GaInSe₃ (P6₃/mmc) | PBEsol | volume 25 Å^3/atom